Computed values

[DFT (r2SCAN)] α-Si3N4: frequency of the lowest Γ-point optical mode (negative values denote imaginary frequencies) = 203.2 cm^-1
[PET-OMat-S (machine-learned potential)] InGaAs2 [P3m1]: frequency of the lowest Γ-point optical mode (negative values denote imaginary frequencies) = 42.78 cm^-1
[PET-MAD-S 1.6 (machine-learned potential)] Cu2O [Pn-3m], +0.8% biaxial strain in the (110) plane: frequency of the lowest Γ-point optical mode (negative values denote imaginary frequencies) = 63.46 cm^-1
[MACE-MPA-0 (machine-learned potential)] Sr3Cr2O5Br2 [I4/mmm]: frequency of the lowest Γ-point optical mode (negative values denote imaginary frequencies) = 31.63 cm^-1
[DFT (PBEsol)] InSc2BN4 [Cm]: frequency of the lowest Γ-point optical mode (negative values denote imaginary frequencies) = -459.7 cm^-1
[PW91] ordered Hg0.5Zn0.5S [P3m1], uniaxial ε_[0001] = +1.6%, ε_⊥ = 0: frequency of the lowest Γ-point optical mode (negative values denote imaginary frequencies) = 44.66 cm^-1
[SevenNet-0 (machine-learned potential)] Hg2AsF [P3m1]: frequency of the lowest Γ-point optical mode (negative values denote imaginary frequencies) = -51.16 cm^-1
[MACE-MPA-0 (machine-learned potential)] Ni2PCl [P-4m2], +2% biaxial strain in the (001) plane: frequency of the lowest Γ-point optical mode (negative values denote imaginary frequencies) = 92.84 cm^-1
[PBE+D3(BJ)] PbF4 [I4/mmm]: frequency of the lowest Γ-point optical mode (negative values denote imaginary frequencies) = 110.1 cm^-1, average electronic part of the relative permittivity = 3.027, long-wavelength refractive index n_∞ averaged over polarisation directions = 1.740
[DFT (PBEsol)] wurtzite GaP [P63mc], -1.5% biaxial strain in the (0001) plane: frequency of the lowest Γ-point optical mode (negative values denote imaginary frequencies) = 73.88 cm^-1, average electronic part of the relative permittivity = 10.29, long-wavelength refractive index n_∞ averaged over polarisation directions = 3.209, signed birefringence (n_ε − n_ω) = 0.113; vs measured: unstrained GaP (F-43m): refractive index 3.2 (298 K); unstrained GaP (cubic, F-43m): electronic permittivity 9.11
[PET-OMAD-S (machine-learned potential)] Ga2AlAs2Sb [Imm2], -0.75% uniaxial strain along [100]: frequency of the lowest Γ-point optical mode (negative values denote imaginary frequencies) = 63.11 cm^-1
[DFT (PBE)] InS (indium sulfide), 2D sheet: frequency of the lowest Γ-point optical mode (negative values denote imaginary frequencies) = 36.02 cm^-1